Q: What does r²SCAN give for CuAuGa$_{2}$S$_{4}$ (I-4)?
A: The gap slope with pressure is 57.9 meV/GPa, the theoretical gap slope with log volume is -4.76 eV, the theoretical least direct gap slope with log volume is -4.76 eV and the hydrostatic bulk modulus is 82.4 GPa.

Task: estimate the r²SCAN result for SrCaZn2 (Pmc21).
Answer: interband ε2 (3 eV) 3.0 and interband ε2 (5 eV) 3.7

Q: What does r²SCAN give for Li$_{2}$AgAl (F-43m)?
A: The interband ε2 (0.5 eV) is 33, the interband ε2 (0.75 eV) is 24, the interband ε2 (1 eV) is 9.0, the interband ε2 (1.25 eV) is 4.5, the interband ε2 (1.5 eV) is 2.7 and the interband ε2 (2 eV) is 1.3.

Q: What does r²SCAN give for the 119Sn Mössbauer resonance in MgIr$_{4}$Sn$_{6}$ (I-42m)?
A: The mean isomer shift against CaSnO3 or SnO2 is 1.75 mm/s.

Task: estimate the HSE result for LaIr$_{2}$SnAs (P4/nmm).
Answer: theoretical band gap with spin-orbit coupling 0.00 eV

Task: estimate the r²SCAN result for Cr$_{2}$MnCo (F-43m).
Answer: colour CIELAB (L*) 80, colour CIELAB (a*) 0.00, colour CIELAB (b*) 0.00 and colour CIELAB (C*) 0.00

Q: What does r2SCAN+rVV10 give for Ag$_{2}$InAsSe$_{4}$ (P1)?
A: The mean Bader charge (Ag) is 0.38 e, the mean Bader charge (In) is 1.15 e, the mean Bader charge (As) is 0.58 e and the mean Bader charge (Se) is -0.62 e.

Task: estimate the r²SCAN result for LiCaBO$_{3}$ (Pbca).
Answer: quadrupole coupling size (Ca) 1.23 MHz, highest NQR line (Ca) 0.257 MHz, field gradient Vzz (B) 2.71 ×10²¹ V/m², field gradient's asymmetry (B) 0.04, quadrupole coupling size (B) 2.66 MHz and highest NQR line (B) 1.33 MHz

Q: What does r²SCAN give for SrPd$_{7}$Sn$_{2}$P$_{2}$ (C2/m)?
A: The electrons per atom (filled shells, P 3p) is 3.8 and the band centre from the Fermi level (filled shells, P 3p) is -4.49 eV.

Task: estimate the r²SCAN result for Zn$_{17}$In$_{2}$ (R-3m).
Answer: interband ε2 (3 eV) 6.6 and interband ε2 (5 eV) 1.5

Q: What does r²SCAN give for CaScMg$_{2}$Pd$_{4}$ (R-3m)?
A: The absorption of a small sphere in water (400 to 700 nm) is 34 μm²/μm³ and the absorption of a small sphere in water (700 to 1350 nm) is 3.9 μm²/μm³.

Task: estimate the r²SCAN result for HfZrAs$_{2}$Se$_{2}$ (Imm2).
Answer: interband ε2 (3 eV) 12 and interband ε2 (5 eV) 10